Simulation summary

- ordered LiFeSTe0.25Se0.75 [P3m1]: r²SCAN (remark: doubtful: it includes the strain energy of another functional's geometry) energy of mixing ΔE_mix (reference states: LiFeSSe and LiFeSTe, both in space group P3m1) -2.755 meV/atom